First-principles data

Within GGA-PBEsol, EuCu2Sn2 (No. 12) (cell parameters taken from CaCu2Sn2) is found to have a net magnetization of 1.37 μ_B/atom. Ti2Co (I4/mmm) was studied in LAK, where its net magnetization equals 0.16 μ_B/atom. Within AM05, Ti2FeCoAl8 (I4/mmm) (on the lattice of Mn2FeCoAl8) is found to have a net magnetization of 0.05 μ_B/atom. rhombohedral LaFeO3 (R-3c) was studied in r²SCAN, where its net magnetization equals 0.99 μ_B/atom. As measured, LaFeO3 (orthorhombic perovskite, Pnma) has a saturation moment per atom of 0.0088 μB (single crystal, in a saturating field, weak ferromagnetic moment of canted antiferromagnet). CsCl-type CoSi was studied in DFT-LDA, where its net magnetization equals 0.26 μ_B/atom. L12 Fe3Al (Pm-3m) was studied in DFT-LDA, where its net magnetization equals 1.67 μ_B/atom. In experiments on Fe3Al (Fm-3m), the saturation moment per atom is 1.3 μB. Pr2Ti2O5S2 (No. 139) was studied in HSE, where its net magnetization equals 0.36 μ_B/atom. Within HSE, LiFe2IO6 (No. 146) is found to have a net magnetization of 0.00 μ_B/atom.